First-principles data

| formula | symmetry | system | method | remark | result |
|---|---|---|---|---|---|
| the aqueous cleavage of the Si-O bond of SiF3-OSi(OH)3 (a cluster model of SiO2) by NH2O⁻ | - | 3 further explicit waters, etchant at 1 mol/L, associative path | ωB97M-V/C-PCM//B3LYP-D4 | this method missed its lab check; the change with temperature is unreliable | log10 of the Eyring rate per bond in s⁻¹ (80 °C, 1 mol/L of etchant) 4.6 |
| initially bare CoSi2(111), ending in a Si-Co-Si trilayer, after adsorbing 24.6 F per nm² | - | 1.10 nm² cell | r2SCAN+rVV10 | a rebuilt layer, which a real surface needn't reach; from a provisional projection | mean ICOHP of the intact back bonds to Co before the modification (lifted surface Si bonded to 3 F of the added atoms) -2.43 eV; mean ICOHP of the intact back bonds to Co after the modification (lifted surface Si bonded to 3 F of the added atoms) -3.17 eV |
| Na2CdPb | F-43m | r2SCAN structure | PBEsol | - | mean Fermi velocity 7.90 ×10⁵ m/s |
| amorphous In-Ga-Zn oxide (In:Ga:Zn = 1:3:6) | - | H atom (of a hydroxyl; nearest O at 0.976 and 2.18 Å; its O has Zn at 2.02 Å (which has 5 O), Zn at 2.08 Å (4 O), In at 2.41 Å (3 O)) at interstitial H (charge -1; as a hydroxyl; nearest metals Zn at 2.4 Å, Zn at 2.4 Å, In at 2.6 Å, Zn at 2.7 Å and Zn at 2.7 Å) | LAK on r2SCAN geometries | such values missed their lab check, which had only other elements; a learned potential made the glass; metals trap two of the electrons, and in HSE06 such forms are almost never as stable as charge +1 | quadrupole coupling C_Q of ²H 0.267 MHz; field-gradient asymmetry η 0.03 |
| the reaction C2H4* → CH2CH* + H* on Ir(111) precovered with 3.9 C per nm² | - | 1.03 nm² cell | RPBE//rev-vdW-DF2 | not checked against measurements; the layer rearranges into a lower form than its reference; the search may have missed a lower arrangement of the layer | reaction energy (each species adsorbed separately) 0.21 eV |
| gas-phase reaction Rh(EtCp)(chd) → Rh(cyclo[CH2CHCHCHCHCH]) + cyclo[C(CH2CH3)CHCH2CHCH] | - | chd: 1,3-cyclohexadiene | ωB97M(2)//PBE0-D3(BJ) | the same calculation in ωB97M-V missed its lab check on main-group barriers; the saddle lies below the separated products; a bond opens before this saddle, over an unknown barrier | activation enthalpy at 298 K (one step) 309.1 kJ/mol |
| Ta2Si | I4/mcm | - | PBEsol | not checked against measurements | Fermi surface area summed over both spins 17.8 Å⁻²; mean Fermi velocity 4.18 ×10⁵ m/s; density of states at the Fermi level 0.494 states/(eV atom) |
| a regular Si-Si bond with added H and NH2 near the interface of SiO2 on Si(001) (model 2) | - | 1.9 Å into the Si from interface 1 | r2SCAN | one site in one model; shallow levels aren't counted; a lower structure may be missing | stable charge across the gap of Si 0.00 e |